Calculated properties

PET-OMat-S (machine-learned potential) run on Ni3Ge (Pmmn), (100) surface, 8.1 Å film finished: surface energy = 1.52 J/m2
DFT (PBEsol) run on epsilon-dititanium nitride, (101) surface plane, 5.1 Å thick film finished: surface energy = 2.74 J/m2
BLYP run on Ba4TeI4 (C2/m), (001) surface plane, 10.3 Å thick film (remark: doubtful: it includes the strain energy of another functional's geometry) finished: surface energy = 0.08 J/m2
optB88-vdW run on barium silver iodide BaAgI3 (C2/m), (001) surface plane, 15.2 Å thick film (remark: doubtful: it includes the strain energy of another functional's geometry) finished: surface energy = 0.27 J/m2
r2SCAN meta-GGA run on magnesium yttrium copper phosphide MgYCuP2 (P3m1), (11-20) surface plane, 16.0 Å thick film finished: surface energy = 1.14 J/m2
r²SCAN+SOC run on yttrium hafnium nitride Y2HfN3 (P-3m1), (10-10) surface plane, 8.6 Å thick film (remark: doubtful: it includes the strain energy of another functional's geometry) finished: surface energy = 2.32 J/m2
DFT-LDA run on α-tellurium(IV) oxide, (100) surface plane, 9.7 Å thick film (remark: doubtful: it includes the strain energy of another functional's geometry) finished: surface energy = 0.64 J/m2
optB88-vdW run on intermetallic Ba3Pd4Zn4 (I-43m), (100) surface plane, 7.9 Å thick film (remark: doubtful: it includes the strain energy of another functional's geometry) finished: surface energy = 0.90 J/m2
vdW-DF-cx run on Ta2Nb (I4/mmm), (100) surface, 6.6 Å film (remark: doubtful: it includes the strain energy of another functional's geometry) finished: surface energy = 3.20 J/m2
MACE-MPA-0 (machine-learned potential) run on tantalum vanadium germanide TaV2Ge6 (C222), (001) surface plane, 6.6 Å thick film finished: surface energy = 1.16 J/m2
PET-MAD-S 1.6 (machine-learned potential) run on CaIrP (P213), (001) surface, 12.3 Å film finished: surface energy = 1.42 J/m2
DFT (PBEsol) run on vanadium molybdenum carbide VMoC (P3m1), (11-20) surface plane, 5.9 Å thick film finished: surface energy = 3.71 J/m2